Computed values

| compound | symmetry | functional | ratio of absorption cross-section to particle volume for a small sphere suspended in water at wavelengths of 400 to 700 nm [μm²/μm³] | ratio of absorption cross-section to particle volume for a small sphere suspended in water at wavelengths of 700 to 1350 nm [μm²/μm³] |
|---|---|---|---|---|
| Pd15ZnBi4 | P4/mmm | r²SCAN | 12 | 3.3 |
| Al₂AuCaZn | #107 | r²SCAN | 18 | 5.3 |
| Hf5Zr2N2 | C2/m | r²SCAN | 17 | 5.6 |
| SrMg3Ga2 | Immm | r²SCAN | 12 | 4.7 |
| AsCrNdO | #129 | r²SCAN | 9.6 | 10 |
| Pt12GaSn3 | P4/mmm | r²SCAN | 9.5 | 2.0 |
| HfRh₂Sc | #123 | r²SCAN | 19 | 8.5 |
| CS₃Ti₃ | #11 | r²SCAN | 15 | 6.0 |